PBEsol run on amorphous SiO2 with 4.1 OH per nm², band of the bend of OH bonded to Si (mixed with the Si-O stretch of OH bonded to Si; motion of the slab's own bonds; one mode per cell) at the reacting site after the step O-H* + SiH2I2 → O-SiH2I* + HI, 1.5 nm² cell (remark: not checked against measurements; one small patch, and a learned potential made the glass; the product may have lower forms; rough, from few k-points) finished: absolute IR intensity A per cell (E ∥ surface, both directions summed) = 47 km/mol